First-principles data

According to r2SCAN, Ru at the Cu position in chalcopyrite-type CuN2P (Ru doping level: 25%) has a length of lattice vector a of 4.555 Å, a lattice constant c of 7.564 Å, an avg. dopant–NN distance (4 neighbors) of 2.204 Å and a ΔV_atom/V_atom of 2.468 %. At the HSE06 level, the Pb5SSe2Te2(010) surface in C2/m (film 8.8 angstroms in thickness) shows a calculated minimum direct band gap of 1.683 eV.